DFT results

Crystal; Space group; Case; Functional; Remark; Result; experiment
TaWMo2S8; Pmm2; -; PBE; -; electronic density of states near the Fermi level (within about 0.4 eV) 0.215 states/eV per atom; -
CaTaFe4; F-43m; +2% biaxial strain in the (001) plane; PBEsol; -; magnetic moment 1.0 μB per atom; -
CaZnW2O8; P2; -; PBE; -; hole effective mass (harmonic mean over directions) 2.708 m_e; -
Al3PAs2; I-4m2; -; HSE06; -; computed VBM–CBM gap 2.1 eV; -
NaCl-type lithium bromide; -; at 0.5 GPa; HSE06; -; computed E_g^dir 6.306 eV; LiBr (NaCl structure, Fm-3m) at ambient pressure: band gap 7.95 eV
MgCdGa4O8; F-43m; -; r²SCAN+rVV10; doubtful: it includes the strain energy of another functional's geometry; formation energy per atom -2.2 eV/atom; -
Ga2AlP3; I-4m2; -; GFN1-xTB (tight binding); -; atomic volume 22 Å³ per atom; -
RbBr; Fm-3m; on the lattice of RbCl; GW (G₀W₀@PBE); -; computed E_g^dir 7.124 eV; unstrained RbBr (rocksalt, Fm-3m): band gap 7.4 eV